Calculated properties

According to rev-vdW-DF2, the band of the antisymmetric Si-O stretch of O bonded to two Si (one mode per cell) at the reacting site before the step O-H* + O-Si(nPr)Cl2* → (O)2Si(nPr)Cl* + HCl (earlier: Si(nPr)Cl3 binds at O-H and loses Cl as HCl) on amorphous SiO2 surface with 4.1 OH groups per nm² (A_cell = 1.5 nm²) (remark: one small patch, and a learned potential made the glass) has an avg. bond length (stretching bonds) of 1.644 Å.